Calculated properties

Compound & Symmetry & Theory & Formation energy [eV/atom] \\
\hline
ordered Mg$_{0.5}$Zn$_{0.5}$KF$_{3}$ & Fm$\bar{3}$m, #225 & r2SCAN & -3.20 \\
yttrium chromium nitride (Y$_{2}$CrN) & R$\bar{3}$m, #166 & MS-B86bl & -0.47 \\